* monoclinic wolframite-type CuWO4 (P2/c): hybrid DFT (HSE06) (remark: not the ground state) theoretical band gap 3.07 eV; vs experiment: CuWO4 (phase not stated): band gap = 2.3 eV (approximate, n-type)
* tetragonal Cr₁₂Ga₂Sn (I4/m): hybrid DFT (HSE06) theoretical band gap 0.00 eV
* Au₂Al, (110) thin film, thickness ~8 Å, In replacing the outermost Al atoms: hybrid DFT (HSE06) theoretical band gap 0.00 eV
* monoclinic La₄RuAu (C2/c), (010) surface plane, t_film = 12.7 Å: r2SCAN+SOC theoretical band gap 0.00 eV
* hexagonal Sc₃PtGa₅ (P6̄2m), (101̄0) surface plane, t_film = 11.4 Å: hybrid DFT (HSE06) theoretical band gap 0.00 eV
* rhombohedral CsPtF₆ (R3̄m), (112̄0) surface plane, t_film = 12.0 Å: BLYP theoretical band gap 0.00 eV
* tetragonal TiNiCu₂ (P4/nmm): hybrid DFT (HSE06) theoretical band gap 0.00 eV
* rhombohedral MgSc₂MnO₆ (R3̄), (112̄0) surface plane, t_film = 10.5 Å: hybrid DFT (HSE06) theoretical band gap 3.01 eV
* monoclinic Hf₂SnSSe₅ (Cm), isolated sheet, 1-layer: HSE06+D3 theoretical band gap 1.00 eV
* tetragonal CoPt₂ (I4/mmm), (100) surface plane, t_film = 6.7 Å: hybrid DFT (HSE06) theoretical band gap 0.00 eV
* orthorhombic Hf₂WIrO₈ (Cmm2), (100) surface plane, t_film = 10.2 Å: HISS (remark: doubtful: the run may have ended in a false, metastable or unconverged electronic or spin state) theoretical band gap 0.00 eV
* Cd3SnAt8 (Pm): DD-r2SCANH theoretical band gap 1.85 eV
* HfSnSe2Te2 (C2/m), (100) surface, 6.2 Å film: hybrid DFT (HSE06) theoretical band gap 0.00 eV
* monoclinic ordered Al₀.₅Ga₁.₅Te₅ (Cm): GW (G₀W₀@r2SCAN) theoretical band gap 1.38 eV
* Sc3PdO (Cmcm), (110) surface, 6.4 Å film: hybrid DFT (HSE06) theoretical band gap 0.00 eV
* monoclinic NiPdAl₂ (P2₁): DFT (r2SCAN) theoretical band gap 0.00 eV
* monoclinic MgBi₂O₄ (C2/m): r2SCAN+D4 theoretical band gap 2.56 eV
* trigonal ordered Rb₀.₅K₀.₅CdAs (P3̄m1): LAK theoretical band gap 0.38 eV
* tetragonal Hf₂PdAu₃ (P4mm), (110) surface plane, t_film = 4.9 Å: DFT (r2SCAN) theoretical band gap 0.00 eV
* monoclinic Mg₂SbAsTe₄Br₂ (Cm): hybrid DFT (HSE06) theoretical band gap 1.56 eV
* monoclinic CaTl₂Br₄ (C2/m), (100) surface plane, t_film = 18.3 Å: r2SCAN-L theoretical band gap 3.69 eV
* tetragonal BaCaSb (P4/nmm): HSE12s theoretical band gap 0.00 eV
* HfTi2Si2 (P4/mbm), (100) surface, 3.4 Å film: HSE12s theoretical band gap 0.00 eV
* tetragonal Hf₂Co₂Au (P4/mbm): hybrid DFT (HSE06) theoretical band gap 0.00 eV
* tetragonal Pt₄Pd₄Bi (I4/mmm), (100) surface plane, t_film = 4.2 Å: r2SCAN+SOC theoretical band gap 0.00 eV
* monoclinic ordered SnS₀.₂₅Se₁.₇₅ (Cm): HSE06+D3(BJ) theoretical band gap 1.37 eV
* monoclinic Nb₂MoSe₆ (C2/m): rVV10 theoretical band gap 0.00 eV
* tetragonal RuRh₂Pt (I4̄m2), (100) surface plane, t_film = 3.8 Å: HSE03 theoretical band gap 0.00 eV
* PtBiAs (P213): DFT-PBEsol theoretical band gap 0.00 eV
* hexagonal Sc₂GeN (P6₃/mmc), (112̄0) surface plane, t_film = 8.0 Å: DFT (LDA) theoretical band gap 0.00 eV
* GaAl3P2Sb2 (Cm), (010) surface, 6.2 Å film: hybrid DFT (HSE06) theoretical band gap 0.83 eV
* tetragonal GdPtSi (I4₁md), (110) surface plane, t_film = 11.6 Å: hybrid DFT (HSE06) theoretical band gap 0.00 eV